Simulation summary

alpha-barium pyrophosphate
functional: DFT (r2SCAN)
root-mean-square displacement of barium atoms along a at 298 K: 0.091 angstrom
√⟨u_b²⟩ of Ba at 298 K: 0.090 angstrom
root-mean-square displacement of barium along the c axis at 298 K: 0.092 angstrom
root-mean-square displacement of phosphorus atoms along a at 298 K: 0.084 angstrom
√⟨u_b²⟩ of P at 298 K: 0.086 angstrom
root-mean-square displacement of phosphorus along the c axis at 298 K: 0.085 angstrom